Simulation summary

- C (Fd-3m), O on C's site next to Sn on C's site, charge +1, spin 1/2, about Cs symmetry, nucleus: C with 4 C at 1.53 to 1.55 Å, 2.32 Å from the atom with the most spin, mean of 2 alike: DFT-HSE06 smallest-magnitude principal component of the carbon-13 HFC tensor 33.8 MHz, middle principal component of the carbon-13 HFC tensor (ordered by magnitude) 34.1 MHz, A(¹³C) principal value (largest in magnitude) 50.3 MHz, core-polarization correction to the ¹³C Fermi-contact hyperfine coupling -4.82 MHz
- 4H-carborundum (P6_3mc), ruthenium substituting for silicon (Ru(Si)), 4H polytype, charge -1, spin 1/2, on the hexagonal site of Si, about Cs symmetry, nucleus: C with 4 Si at 1.88 to 1.90 Å, 4.77 Å from the atom with the most spin: DFT-HSE06 smallest-magnitude principal component of the carbon-13 HFC tensor 12.9 MHz, middle principal component of the carbon-13 HFC tensor (ordered by magnitude) 12.9 MHz, A(¹³C) principal value (largest in magnitude) 16.3 MHz, core-polarization correction to the ¹³C Fermi-contact hyperfine coupling -0.88 MHz